crystal & case & method & remark & solute binding energy at the most stable site relative to a substitutional site in bulk IrAl, negative if bound [eV] \\
\hline
IrAl (CsCl prototype), Σ3 (111)[1$\bar{1}$0] symmetric tilt grain boundary, Mo on Al site & one solute per 0.62 nm² of boundary area & RPBE & not checked against measurements & -2.19 \\